Calculated properties

GeSiO4 [Pmn21], (100) surface, 8.4 Å film by HSE06@PBE -> calculated lowest direct bandgap 2.978 eV
(100) SrGa4 surface [I4/mmm], d_slab = 8.8 Å by PBEsol -> surface energy γ 0.78 J/m²
MgZn2O3 [P3m1], substitutional yttrium impurity at the magnesium site, +0.75% biaxial strain in the (0001) plane (cubic {111}), 1 in 4 substituted by WC (remark: doubtful: it includes the strain energy of another functional's geometry) -> substitution energy E_sub -0.70 eV
CoNiCu [P3m1] by PBEsol -> volume 10.7 Å³/atom